First-principles data

Formula  Symmetry  Theory  Energy of mixing from Sr2CdBi2 and Sr2ZnBi2 in the Cmc21 structure [meV/atom]
Sr4ZnCdBi4  Cm  SOGGA11  2.582